At the r2SCAN+rVV10 level, the reaction O-[C3H9Si]* + MoO2Cl2 → O-MoOCl2(O[C3H9Si])* at a full inhibitor layer of (dimethylamino)trimethylsilane (bound by SiMe3(NMe2) + H* → SiC3H9* + C2H7N; 2.5 per nm²), less one molecule per cell, on a-Si2N2O surface with 1.7 NH2 nm⁻², 3.4 OH nm⁻² and 3.4 NH nm⁻² (supercell area of 1.18 nm²) (remark: not checked against measurements; an unconfirmed saddle; its edge-sharing tetrahedra may be unusually reactive; one patch of a glass that a learned potential made; the slab has a lower form) shows a transition-state energy relative to the separated reactants of 1.03 eV and an activation energy Ea referenced to the adsorbed state of 2.20 eV.
According to RPBE//r2SCAN+rVV10, the etch step (*Ge)3GeF + HF(g) → (*Ge)2GeF2 + *GeH (HF breaking the Ge-Ge back bond) on Ge(111):F (1 F per top Ge) (in-plane cell area of 1.25 nm²) (remark: r2SCAN+rVV10 missed its lab check on barriers; a structure isn't fully relaxed) has a transition-state energy relative to the separated reactants of 2.04 eV.
At the r2SCAN+rVV10 level, the reaction O-H* + Ru(tmm)(CO)3 → O-Ru(CO)3(tmm·H)* (Ru(tmm)(CO)3 = tricarbonyl(trimethylenemethane)ruthenium) at a full inhibitor layer of (dimethylamino)trimethylsilane (bound by SiMe3(NMe2) + H* → SiC3H9* + C2H7N; 2.5 per nm²), less one molecule per cell, on amorphous HfO2 film surface with an areal OH density of 6.7/nm² (supercell area of 1.19 nm²) (remark: not checked against measurements; one patch of a glass that a learned potential made) shows a transition-state energy relative to the separated reactants of 1.08 eV, an activation energy Ea referenced to the adsorbed state of 1.86 eV, a change in transition-state energy on inhibition, inhibited minus uninhibited, most favourable site on each surface of 0.78 eV and an E(adsorbed products) − E(separated reactants) of -0.27 eV.
At the rev-vdW-DF2//r2SCAN+rVV10 level, the reaction HfCp(NMe2)3 → C11H22HfN3* + H* (by C-H scission; HfCp(NMe2)3 = (cyclopentadienyl)tris(dimethylamido)hafnium) at a full inhibitor layer of CF3COOH (bound by CF3COOH → C2O2F3* + ½ H2; 6.1 per nm²), less one molecule per cell, on clean Cu(111) (supercell area of 1.48 nm²) (remark: not checked against measurements; an unconfirmed saddle; the inhibitors move aside, over an unknown barrier) shows a transition-state energy relative to the separated reactants of 0.20 eV and a change in transition-state energy on inhibition, inhibited minus uninhibited, most favourable site on each surface of 0.55 eV.
At the rev-vdW-DF2//r2SCAN+rVV10 level, the reaction Ru(EtCp)2 → C14H17Ru* + H* (by C-H scission; Ru(EtCp)2 = bis(ethylcyclopentadienyl)ruthenium) at a full inhibitor layer of aniline (bound by aniline → C6H6N* + ½ H2; 1.9 per nm²) on clean Ru(0001) (supercell area of 1.57 nm²) (remark: not checked against measurements) shows a transition-state energy relative to the separated reactants of -0.44 eV, an activation energy Ea referenced to the adsorbed state of 0.42 eV, a change in transition-state energy on inhibition, inhibited minus uninhibited, most favourable site on each surface of 1.39 eV and an E(adsorbed products) − E(separated reactants) of -1.19 eV.
According to r2SCAN+rVV10, the reaction [C5H13O2Si]* + Mo(cht)(CO)3 → [C5H13O2Si]Mo(cht)(CO)2* + CO (Mo(cht)(CO)3 = tricarbonyl(cycloheptatriene)molybdenum) at a full inhibitor layer of trimethoxy(propyl)silane (bound by Si(nPr)(OMe)3 + H* → SiC5H13O2* + CH4O; 2.8 per nm²) on amorphous SiO2 film surface with an areal OH density of 4.1/nm² (supercell area of 1.45 nm²) (remark: not checked against measurements; an unconfirmed saddle; one patch of a glass that a learned potential made; the slab has a lower form) has a transition-state energy relative to the separated reactants of 1.27 eV and an activation energy Ea referenced to the adsorbed state of 1.87 eV.
At the optB88-vdW//r2SCAN+rVV10 level, the reaction Mo(CO)6 → MoC6O6(NH2)* (in which the surface's Si-N bond parts, with what it took from the surface in brackets) at a full inhibitor layer of methanesulfonic acid (bound by MeSO3H + NH2* → CH3SO3* + NH3; 3.4 per nm²) on amorphous Si3N4 with 4.3 NH2 and 4.3 NH per nm² (1.16 nm² cell) (remark: not checked against measurements; an unconfirmed saddle; its edge-sharing tetrahedra may be unusually reactive; one patch of a glass that a learned potential made; the slab has a lower form) shows a transition-state energy relative to the separated reactants of 1.70 eV, an activation energy Ea referenced to the adsorbed state of 2.50 eV and a change in transition-state energy on inhibition, inhibited minus uninhibited, most favourable site on each surface of 0.80 eV.
According to r2SCAN+rVV10, the reaction O-H* + MoOF4 → O-MoF4(OH)* on hydroxylated monoclinic ZrO2(-111), with 4.5 bridging OH per nm² (1.33 nm² cell) (remark: this method missed its lab check on barriers; other bonds change too) has a transition-state energy relative to the separated reactants of -1.57 eV.
According to rev-vdW-DF2//r2SCAN+rVV10, the reaction Hf(NMe2)4 → Hf(NMe2)3* + NMe2* (Hf(NMe2)4 = tetrakis(dimethylamido)hafnium) at a full inhibitor layer of ethanol (bound by EtOH + OH* → C2H5O* + H2O; 3.4 per nm²), less one molecule per cell, on amorphous MoO3 slab with a surface OH density of 4.1 per nm², modeling the native oxide on molybdenum (supercell area of 1.46 nm²) (remark: not checked against measurements; from a constrained structure, not a true saddle; one patch of a glass that a learned potential made) has a transition-state energy relative to the separated reactants of -1.48 eV and a change in transition-state energy on inhibition, inhibited minus uninhibited, most favourable site on each surface of -0.40 eV.
According to optB88-vdW//r2SCAN+rVV10, the reaction RuO4 → RuO3* + O* on Mo(110)-(2×1)-O (0.5 ML, threefold hollow sites) (supercell area of 1.12 nm²) (remark: r2SCAN+rVV10 missed its lab check on barriers; a higher saddle may lie on the way; other bonds change too) has a transition-state energy relative to the separated reactants of -6.00 eV.
At the optB88-vdW//r2SCAN+rVV10 level, the reaction [S]* + Mo(NMe2)4 → NMe2* + [S]Mo(NMe2)3* (Mo(NMe2)4 = tetrakis(dimethylamido)molybdenum) at a full inhibitor layer of butanethiol (bound by BuSH → C4H9* + S* + ½ H2; 2.7 per nm²), less one molecule per cell, on bare W(110) (1.48 nm² cell) (remark: not checked against measurements; from a constrained structure, not a true saddle; the top may be a constrained point on the way into the layer) shows a transition-state energy relative to the separated reactants of -0.27 eV.
According to optB88-vdW//r2SCAN+rVV10, the reaction [C5H9O2]* + MoCl5 → Cl* + [C5H9O2]MoCl4* at a full inhibitor layer of pivalic acid (bound by tBuCOOH + OH* → C5H9O2* + H2O; 3.6 per nm²) on amorphous Al2O3 with 7.2 OH per nm² (1.11 nm² cell) (remark: not checked against measurements; from a constrained structure, not a true saddle; one patch of a glass that a learned potential made; the slab has a lower form) has a transition-state energy relative to the separated reactants of 3.07 eV and an activation energy Ea referenced to the adsorbed state of 3.64 eV.
At the r2SCAN+rVV10 level, the reaction O-[C3H9Si]* + MoO2Cl2 → O-MoOCl2(O[C3H9Si])* at a full inhibitor layer of (dimethylamino)trimethylsilane (bound by SiMe3(NMe2) + H* → SiC3H9* + C2H7N; 3.9 per nm²), less one molecule per cell, on amorphous Ta2O5 film surface with an areal OH density of 4.7/nm² (supercell area of 1.27 nm²) (remark: not checked against measurements; one patch of a glass that a learned potential made; the slab has a lower form) shows a transition-state energy relative to the separated reactants of 1.20 eV, an activation energy Ea referenced to the adsorbed state of 2.01 eV and an E(adsorbed products) − E(separated reactants) of -0.45 eV.
At the r2SCAN+rVV10 level, the reaction [C4H9S]* + HfCl4 → Cl* + [C4H9S]HfCl3 at a full inhibitor layer of butanethiol (bound by BuSH + OH* → C4H9S* + H2O; 5.6 per nm²), less one molecule per cell, on Cu2O(100) with a bridging OH density of 5.6 nm⁻², as a model of the native oxide on Cu (supercell area of 1.43 nm²) (remark: not checked against measurements; from a constrained structure, not a true saddle; the true top may be higher) shows a transition-state energy relative to the separated reactants of 1.60 eV and an activation energy Ea referenced to the adsorbed state of 2.01 eV.
At the optB88-vdW//r2SCAN+rVV10 level, the reaction O-H* + Hf(NMe2)4 → O-Hf(NMe2)3* + HNMe2 (Hf(NMe2)4 = tetrakis(dimethylamido)hafnium) at a full inhibitor layer of acetylacetone (enol) (bound by Hacac + OH* → C5H7O2* + H2O; 2.0 per nm²), less one molecule per cell, on amorphous TiO2 film surface with an areal OH density of 4.1/nm² (supercell area of 1.46 nm²) (remark: not checked against measurements; one patch of a glass that a learned potential made) shows a transition-state energy relative to the separated reactants of -1.40 eV, an activation energy Ea referenced to the adsorbed state of 0.50 eV, a change in transition-state energy on inhibition, inhibited minus uninhibited, most favourable site on each surface of 0.77 eV, an E(adsorbed products) − E(separated reactants) of -2.59 eV and a net reaction energy with reactants and products at infinite separation of -2.56 eV.
At the optB88-vdW//r2SCAN+rVV10 level, the reaction O-H* + Ru(EtCp)2 → O-Ru(EtCp)* + EtCpH (Ru(EtCp)2 = bis(ethylcyclopentadienyl)ruthenium) on amorphous InGaZnO4 film surface with an areal OH density of 6.9/nm² (supercell area of 1.16 nm²) (remark: r2SCAN+rVV10 missed its lab check on barriers; one patch of a glass that a learned potential made; the slab has a lower form) shows a transition-state energy relative to the separated reactants of 0.32 eV.